formula; symmetry; case; functional; remark; result
4H-CSi; -; vanadium-on-Si substitution paired with H at an interstitial site, 4H polytype, charge -1, nearly C3v symmetry, local vibrational mode: the highest of 3, mainly a stretch of V-H; RPBE at r2SCAN's lattice; -; harm. freq. 1725 cm-1
α-cristobalite SiO2(101) slab bearing 4.9 single silanols (≡Si-OH) per square nanometer of surface; -; "band of the O-H stretch of weakly hydrogen-bonded OH bonded to Si (the lower in wavenumber of 2 such; 2 modes per cell) at the reacting site before the step O-H* + HfCl4 → O-HfCl3* + HCl, supercell cross-section 1.6 nm²"; r2SCAN+rVV10; "such values missed their lab check in r2SCAN+rVV10; rough for a hydrogen-bonded group"; anharmonic vibrational frequency in the Morse approximation 3499 cm-1
In vacancy near the HfO2/InAs(001) interface with In termination; -; 3.5 Å into the InAs from interface 2, the lower cation-terminated (001) face of InAs against HfO2, at a site bonded to 4 As; TASK; "one site in one model; the defect moves or rebonds away from this site; not converged with the cell's size; the same calculation in HSE06 missed its lab check"; thermodynamic charge transition level ε(+1/-1) referenced to the InAs valence band maximum 0.49 eV
Ru(0001) slab with an ordered (2×2) overlayer of O adatoms in threefold hcp positions (¼ monolayer); -; S atom (bonded to O and 2 Cl) of intact adsorbed SOCl2, surface coverage 0.99 nm⁻²; PBEsol ΔSCF on r2SCAN+rVV10 geometries; at best metastable, as a reacted form is lower; S 2p3/2 core-level binding energy (CLBE, Fermi-level reference, aligned to one measured peak) 165.58 eV
the first transition state in the aqueous cleavage of the Ge-Ge bond of GeH3-GeH3 (a cluster model of germanium) by water (helped by NH3); -; "3 further explicit waters, etchant at 1 mol/L, direct path with no adduct; at this point: Ge-O forms, Ge-Ge breaks and H transfer"; B3LYP-D4/C-PCM; -; "length of the Ge–Ge bond to the leaving group 3.260 angstrom; modulus of the imaginary frequency ω_i 48 cm-1; length of the forming Ge–O bond 1.899 angstrom; angle between the forming bond and the leaving-group bond 177 deg"
amorphous MgSiO3 with one added La atom; -; net charge +1, mean of per-cell minimum-energy sites; r2SCAN meta-GGA; "this method missed its lab check; a learned potential made the glass"; NN distance around La 2.28 angstrom
aqueous cleavage of the Si-O bond of SiF-O at a bridgehead of the cage Si(OSiH2O)3SiH (a cluster model of SiO2) by H3PO4; -; microsolvated by 3 extra waters, 1 mol/L etchant, associative route; ωB97M-V/SMD//B3LYP-D4; this method missed its lab check; "Gibbs free energy of the reactant complex relative to the separated reactants at 25 °C 32.5 kJ mol⁻¹; Gibbs free energy of the first transition state (Si-O bond formation) relative to the separated reactants at 25 °C 59.8 kJ mol⁻¹; Gibbs free energy change for forming the intermediate adduct from the separated reactants at 25 °C 47.6 kJ mol⁻¹; Gibbs energy of the Si–O cleavage/H-transfer transition state TS2 at 25 °C relative to the reactants at infinite separation 61.3 kJ mol⁻¹; G_rel of the product complex (25 °C, reference: infinitely separated reactants) 16.9 kJ mol⁻¹"
polar orthorhombic (Pca21) ZrO2 with Mg on 3.12% of the cation sites and W on 3.12% of the cation sites; -; 0 GPa, one Zr30MgWO64 quasirandom supercell, spatially uniform +P to −P switching, cross-plane oxygen motion through Pbcm; DFT (PBEsol); not checked against measurements; "polarization switching barrier 133.5 meV per formula unit; end-point energy difference of the switching path (final minus initial) at fixed dopant arrangement -0.9 meV per formula unit; c-axis spontaneous polarization, half the polarization change on switching 67.7 μC cm⁻²"
second transition state in the aqueous cleavage of the Si-O bond of Si(OH)3-OB(OH)3⁻ (a cluster model of borosilicate glass) by HF2⁻ with NH4⁺; -; "3 further explicit waters, etchant at 1 mol/L, its parts already together, associative path; at this point: H transfer"; ωB97M-V/SMD//B3LYP-D4; -; "Wiberg bond order between the central Si and the leaving O 0.52; intrinsic atomic orbital partial charge on the central silicon atom 1.90 e; intrinsic atomic orbital (IAO) charge of the departing oxygen -0.83 e"
a free-standing (100) film of 6 cation layers cut from non-polar orthorhombic (Pbcn) Hf0.5Zr0.5O2; -; indexed on a 4.9 × 5.7 × 5.2 Å cell, Hf and Zr in alternate planes, with 1 × (O replaced by 2 F) on each face per 30 Å² cell; r2SCAN on r2SCAN+rVV10 geometries; not checked against measurements; "specific surface energy (mean of both faces, relative to the crystal and free HF and H2O at 0 K) 0.43 J m-2; E_form referenced to monoclinic P21/c bulk and free molecular HF and H2O at 0 K 241.6 meV per cation; E(parent bulk) − E(monoclinic P21/c bulk) 107.4 meV per cation; absolute difference in E_vac between the top and bottom surfaces 0.00 eV"
the aqueous cleavage of the Si-C bond of Si(CH3)(OH)2-CH3 (a cluster model of a low-k organosilicate) by water; -; 3 further explicit waters, in pure water, dissociative path; LC-ωPBE-D3(BJ)/SMD//B3LYP-D4; "this method missed its lab check; no saddle was found, so a constrained structure stands in for it"; Gibbs free energy of TS2 (Si–O bond formation) relative to the separated reactants at 25 °C 123.0 kJ mol⁻¹
interstitial H in loosely packed, low-density amorphous InGaZnO4 (4.75 g/cm³); -; site-averaged; HSE06 + transition-state theory with r2SCAN prefactors; "a learned potential made the glass; not checked against measurements; leaves out hops that are too fast for the theory, which lowers the mean"; "order of magnitude (log10) of the per-second rate at which the proton moves to another O by its lowest-barrier hop at 250 °C, charge state +1 6.2; order of magnitude (log10) of the per-second rate at which the proton moves to another O by its lowest-barrier hop at 400 °C, charge state +1 7.7"
GeO2 layer on the (001) surface of germanium; -; "Ge dangling bond (backed by three Ge) (charge 0; spin moment 1 μB; 1.5 Å into the Ge from the interface; nearest its centre are Ge at 0.0 Å, Ge at 2.4 Å and Ge at 2.4 Å) in a stack"; PBEsol on HSE06 geometries; "atoms' shifts narrowly missed their lab check; one small model of the interface"; "defect-induced Ge 2p XPS binding energy shift in the initial-state approximation, averaged over 2 atoms located 3.9 Å from the center of the defect -0.01 eV; defect-induced Ge 2p XPS binding energy shift in the initial-state approximation, averaged over 4 atoms located 4.1 Å from the center of the defect 0.01 eV; initial-state contribution to the defect-induced O 1s binding-energy shift of an atom 4.3 Å from the defect's center -0.02 eV; initial-state contribution to the defect-induced Ge 2p binding-energy shift of an atom 4.3 Å from the defect's center -0.01 eV"
clean monoclinic HfO2(001) slab; -; "surface O atom (bonded to H and 2 Hf; donating an H bond to O; level with the adsorbate-free surface's top heavy atom) beside reacted iPrOH (split into C3H7O (on Hf) and H (on O)), surface coverage 0.95 nm⁻²"; HSE06 ΔSCF on r2SCAN+rVV10 geometries; "its lab check passed, but had no case like this; the surface is metastable, as it has a lower form; other products may be lower"; "binding energy E_b of the oxygen 1s level with respect to the vacuum level of the surface without adsorbates (calibrated to one measured line) 537.28 eV; O 1s binding energy shift relative to the substrate peak 1.24 eV"
MoP; P-6m2; freestanding 3.02-nm-thick (0001)-oriented thin film, 19 atomic planes, Mo termination on each side, ordered N adsorption on the top surface at 5.5 atoms nm⁻², [11-20] transport at 300 K; r2SCAN meta-GGA; not checked against measurements; "ballistic conductance per unit width at E − E_F = -0.2 eV 18.6 G₀/nm; ballistic conductance per unit width at E − E_F = -0.1 eV 20.0 G₀/nm; ballistic conductance per unit width at E − E_F = +0.1 eV 18.2 G₀/nm; ballistic conductance per unit width at E − E_F = +0.2 eV 17.3 G₀/nm"
Al; Fm-3m; one sulfur atom captured by a single vacancy, equilibrium vacancies, 1 bar S2, compound formation excluded; RPBE on rescaled r2SCAN geometries; not checked against measurements; "log10 of the sulfur solubility (atoms per host atom) at 100 °C -6.9; log10 of the sulfur solubility (atoms per host atom) at 400 °C -5.2; log10 of the sulfur solubility (atoms per host atom) at 800 °C -4.4"
zinc blende CdTe; F-43m; Sr-on-Cd substitution (Sr_Cd); HSE06 hybrid DFT; -; sole stable charge state 0.00 e
the reaction Al(CH3)2* + CuCl* → Al(CH3)2Cl* + Cu* on Al/Cu-terminated η2-CuAl(001) (axes b < c < a); -; -; rev-vdW-DF2; this method missed its lab check; activation barrier with respect to the separately adsorbed reactants 0.31 eV
MoSi2; I4/mmm; decohesion at a (001) layer of tin atoms substituting for silicon, C11b structure with 2.44 Sn atoms per nm² (equivalently 1 per 4 2D primitive cells), neutral cell, separation between planes 1.33 Å apart, both cleavage faces terminated by Si; r2SCAN meta-GGA; -; "rigid decohesion energy at an opening of 0.25 Å 0.343 J m-2; rigid decohesion energy at an opening of 0.45 Å 0.890 J m-2; rigid decohesion energy at an opening of 0.6 Å 1.349 J m-2; rigid decohesion energy at an opening of 0.65 Å 1.503 J m-2; rigid decohesion energy at an opening of 0.9 Å 2.245 J m-2; rigid decohesion energy at an opening of 1.4 Å 3.356 J m-2"
polar orthorhombic (Pca21) HfO2 with Y on 3.12% of the cation sites and V on 3.12% of the cation sites; -; fully relaxed, single Hf30YVO64 SQS; r2SCAN+rVV10; -; "ECN of Y 6.8; d_mean(Y), bond length 2.253 angstrom; ECN of Hf 6.7; d_mean(Hf), bond length 2.127 angstrom; ECN of V 4.9; d_mean(V), bond length 1.856 angstrom"
GaN(10-10) with 2.0 × 10¹⁴ OH cm⁻² replaced by F, starting from one OH per top Ga and one H per top N; -; 0.99 nm^2 surface supercell; r2SCAN+rVV10; from a provisional projection; "ICOHP_avg,before of retained Ga–N back bonds for surface Ga that ends up bonded to 1 added F -5.52 eV; avg. ICOHP (Ga–N back bonds, intact), after modification, surface Ga bound to 1 added F -5.64 eV"
gas-phase oxidative addition CuCp + HCl → CuHCpCl; -; -; ωB97M-V//ωB97X-D3(BJ); "this method missed its lab check on transition metals' reaction enthalpies; a species has a lower, rearranged form; the path may end in a higher isomer of the product; a species is a high-lying triplet, not what would really form"; "enthalpy change from reactants to products at 298 K 92.2 kJ mol⁻¹; Gibbs free energy of the products relative to the reactants at 100 °C and 1 bar 127.0 kJ mol⁻¹; Gibbs free energy of the products relative to the reactants at 200 °C and 1 bar 137.2 kJ mol⁻¹; Gibbs free energy of the products relative to the reactants at 300 °C and 1 bar 147.3 kJ mol⁻¹; Gibbs free energy of the products relative to the reactants at 400 °C and 1 bar 157.4 kJ mol⁻¹"
zinc blende Si0.5Ge0.5; -; Ag-on-Si substitution (Ag_Si), an ordered alloy, charge +1, spin 1, about Cs symmetry, nucleus: Ag with 4 Ge at 2.52 to 2.58 Å, part of the defect, 2.52 Å from the atom with the most spin; r2SCAN on HSE06 geometries; "transition-metal guests' couplings missed their lab check; the orbital term is left out, and may be large"; (A_∥ − A_iso)/2 for ¹⁰⁷Ag 6.67 MHz
amorphous mixed oxide of indium, gallium and zinc in the atomic proportions 2:1:3; -; "O atom (bonded to 2 In, 1 Ga and 1 Zn; 3.05 Å from the defect) at interstitial H (charge -1; as a hydroxyl; nearest metals Zn at 2.4 Å, Zn at 2.5 Å, Ga at 2.5 Å, In at 2.8 Å and Ga at 3.0 Å)"; LAK on r2SCAN geometries; "such values missed their lab check; a learned potential made the glass; metals trap two of the electrons, and in HSE06 such forms are almost never as stable as charge +1; includes a lasting rearrangement of the glass"; electric quadrupole coupling constant C_Q of the O-17 nucleus 2.25 MHz
amorphous indium-gallium oxide (1:2 In:Ga); -; O atom (bonded to 1 In and 2 Ga at 1.83 to 2.29 Å), undefected host, quenched structure no. 7; r2SCAN meta-GGA; "such values missed their lab check; a learned potential made the glass"; "electric quadrupole coupling constant C_Q of the O-17 nucleus 6.28 MHz; electric-field-gradient (EFG) asymmetry η 0.29"
Ni; Fm-3m; substitutional Si (Ni site) at the 1/2⟨110⟩ dislocation of edge character, slip vector 1/2⟨110⟩ on (111), line sense along ⟨112⟩, one defect per 8.7 Å of dislocation length; RPBE; the same calculation in r2SCAN missed its lab check; E_b to the dislocation, positive if attractive 0.20 eV
diamond cubic Si; Fd-3m; Sn–Ni complex (Sn_Si–Ni_i), charge +1, spin 1/2, about Cs symmetry, nucleus: Si with 4 Si at 2.34 to 2.37 Å, 4.46 Å from the atom with the most spin, mean of 2 alike; HSE06 hybrid DFT; sensitive to the k-mesh; "integrated spin magnetization in the atom's Voronoi volume 0.016 electrons; spin-up minus spin-down s occupation in the atom's PAW sphere 0.001 electrons; atomic p spin population ρ_p (PAW sphere) 0.008 electrons; N_d↑ − N_d↓ in the atom's PAW sphere 0.001 electrons"
(0001) surface of β-Si3N4 covered with NH2 (6.0 nm⁻²) and NH (6.0 nm⁻²); -; "reaction N-SiH2(NEt2)* + NH3 + NH3 → N-SiH2(NH2)* + HNEt2 + NH3 (co-reactant's ligand exchange; following N-H* + SiH2(NEt2)2 → N-SiH2(NEt2)* + HNEt2; the grafted Si is bonded to one NH of the surface), slab area 1.50 nm² per cell"; rev-vdW-DF2//r2SCAN+rVV10; r2SCAN+rVV10 missed its lab check on barriers; "barrier height ΔE‡ referenced to the adsorbed reactant state 1.13 eV; E_TS relative to the separated reactants 0.47 eV; backward activation energy from the adsorbed product complex 1.05 eV"
Si2W; I4/mmm; vacancy-assisted Sb migration, Si-site substitutional–vacancy pair, vacancy also on the Si site; RPBE on r2SCAN geometries; "the same calculation in r2SCAN missed its lab check; may not be converged with the cell's size"; Q at fixed vacancy concentration -0.02 eV
monolayer CuYP2Se6 in the CuInP2S6 structure; -; dipole-up state, relaxation started from a polar geometry; HSE06 on r2SCAN+rVV10 geometries; "not checked against measurements; another form is lower than the polar one"; "P_2D (out of plane, positive upward) 3.48 pC/m; electric potential of the vacuum above relative to the vacuum below 0.393 V"
clean NiSi(010) (Pnma setting, b the shortest axis); -; "O atom (bonded to C; O-C 1.14 Å) of intact adsorbed Ni(CO)4, surface coverage 0.89 nm⁻²"; r2SCAN on r2SCAN+rVV10 geometries; "the thin slab distorts; the surface is metastable, as it has a lower form; partly dissociated, with a bond stretched by over 18%; at best metastable, as a reacted form is lower"; Bader charge on O in the ground state -1.11 e
an intermediate of the gas-phase ligand exchange Pt(CH2CHCH2)2 + BH3 → PtH(CH2CHCH2) + BH2CH2CHCH2; -; singlet, with both the old and the new bonds; ωB97X-D3(BJ); -; "entropy relative to the separated reactants at 298 K and 1 bar -143.0 J/(mol K); additional inter-reactant Pt–B bond distance 2.41 angstrom; bond order (Mayer) of the additional Pt···B bonding interaction between the reactants 0.23; Hirshfeld fragment charge (first reactant) 0.30 e"